DFT results

Formula & Space group & System & Functional & Remark & Result \\
\hline
intermetallic Sc$_{2}$Mg$_{2}$Ag & I4/mmm & (001) surface plane, Mg termination above Sc & r²SCAN & - & directionally averaged tensile surface stress 1.2 N/m \\
intermetallic BaSr$_{3}$Ni & Pmn2$_{1}$ & - & r2SCAN+rVV10 & - & magnetic moment at the Ni site 0.16 μ_B \\
Y$_{2}$AlCrO$_{6}$ (yttrium aluminum chromium oxide) & P2$_{1}$/c & (010) surface plane, 2 O termination above Y, from the bulk band edges & r2SCAN+U & - & ionization potential (IP) 5.79 eV \\
diamond cubic Si & Fd$\bar{3}$m & Pt$_{\mathrm{Si}}$–Se$_{\mathrm{Si}}$ center & HSE & - & (+2/+1) charge transition level above the VBM 0.31 eV; (+2/+1) charge transition level below the CBM 0.83 eV; (+1/0) charge transition level above the VBM 0.70 eV; (+1/0) charge transition level below the CBM 0.44 eV \\
monoclinic HfO$_{2}$ & - & V$_{\mathrm{Hf}}$-mediated Sr$_{\mathrm{Hf}}$ diffusion, q = -6 & RPA+ on r2SCAN's orbitals & The guest and the vacancy have formal charges of one sign, so they may repel, and be kept together only by the definition; this method missed its lab check & migration barrier in the (1 0 0) plane 3.44 eV \\
Li2Ti6O13 & C2/m & O vacancy, site 4i at 0.16 0 0.9 & DD-RSH-CAM & further charges may be stable & (+2/+1) charge transition level above the VBM 4.14 eV; (+2/+1) charge transition level below the CBM 1.97 eV \\
ordered Mg$_{0.5}$Cd$_{0.5}$Te & Pmc2$_{1}$ & magnesium diffusion via vacancies, ion charge: 2, path: the easiest & r2SCAN+rVV10 on a learned potential's paths & - & migration energy barrier 0.85 eV \\
δ1-MoN & - & chromium dissolved at low concentration & r²SCAN & it replaces Mo & enthalpy of solution at saturation 0.08 eV; ΔV on adding the solute -1.7 Å³ per solute atom; solute magnetic moment 2.5 μ_B \\
La$_{2}$Zn$_{2}$O$_{5}$ (lanthanum zinc oxide) & Pnma & Al$_{\mathrm{Zn}}$ defect, 4a site, fractional coordinates 0, 0, 0, growth limit where the defect forms most readily & r2SCAN with HSE06 band edges & further charges may be stable & formation energy E$_{f}$ of the defect with charge +1 for a Fermi level at the top of the valence band -1.55 eV; formation energy E$_{f}$ of the defect with charge -1 for a Fermi level at the top of the valence band 4.36 eV \\
Y$_{3}$MgRuIr$_{2}$Zn$_{2}$ & Amm2 & (011) surface plane, a half layer of Mg termination above Ir & r²SCAN & - & work function φ 3.61 eV \\
Fe$_{0.267}$Ni$_{0.733}$Al & Pm$\bar{3}$m & randomly mixed alloy & r²SCAN & - & E$_{f}$ -0.55 eV per atom \\
fluorite-type PtAl2 & Fm-3m & (111) surface, ending in Al over Pt & r²SCAN & - & directionally averaged tensile surface stress -1.4 N/m \\
La$_{3}$CuO$_{2}$S$_{3}$ & Pnma & (013) surface plane, O termination above CuO & r²SCAN & - & surface energy γ 0.69 J/m^2 \\
Sr$_{3}$In$_{2}$O$_{6}$ (strontium indium oxide) & I4/mmm & (103) surface plane, Sr termination above 2 O, from the bulk band edges & HSE & - & ionization potential (IP) 3.87 eV \\
K$_{2}$NaH$_{2}$IO$_{6}$·4H$_{2}$O & P$\bar{1}$ & - & r2SCAN+rVV10 & - & E$_{f}$ -1.19 eV per atom \\
Ta$_{5}$Al$_{3}$C (tantalum aluminum carbide) & P6$_{3}$/mcm & (10$\bar{1}$1) surface plane, a half layer of TaAl termination above TaAl and Ta$_{2}$C & r²SCAN & - & work function φ 4.28 eV \\